First-principles data

compound  symmetry  system  functional  atomic volume [Å³/atom]
HfSn3O8  P2/m  -  DFT (PBEsol)  12.3
InIr  Pm-3m  -  DFT (PBE)  17.4
GaBAs2  P3m1  -  PBE+D3  18.5
ZrNiAl  P-62m  +1% biaxial strain in the (11-20) plane  DFT (PBE)  16.2